DFT results

orthorhombic ordered Mg0.5Zn0.5O in Pna21, No. 33, (100) face, MgZnO2 termination above MgZnO2
functional: DFT-r2SCAN
perpendicular relaxation of the outermost zinc atoms away from the slab's central plane: -0.36 Å
perpendicular relaxation of the outermost oxygen atoms away from the slab's central plane: -0.06 Å
perpendicular relaxation of the outermost magnesium atoms away from the slab's central plane: -0.17 Å

Ni0.25Pt0.75Te2 in P-3m1, No. 164, random solid solution
functional: r2SCAN+rVV10
formation energy: -0.4 eV/atom

trigonal Sc10Ge6C in P-31m, No. 162, (0001) face, a half layer of Sc termination above 3 Ge
functional: DFT-r2SCAN
half the trace of the surface stress tensor (tensile positive): 0.3 N/m

beta-Ga2O3 in C2/m, Cl on O's site next to N on O's site
functional: DFT-HSE06
remark: Cl_O–N_O(+4) may not be converged
ε(+4/+2) − Ev: 0.39 eV
Ec − ε(+4/+2): 3.80 eV